Simulation summary

## LuAgTe2 (P-3m1, #164), selenium-on-tellurium substitution, 1 out of 18
r²SCAN results
lattice constant a: 4.293 Å
lattice constant c: 6.973 Å
mean distance from the doped site to its 6 nearest neighbours: 2.964 Å
change in volume per atom: -0.874 %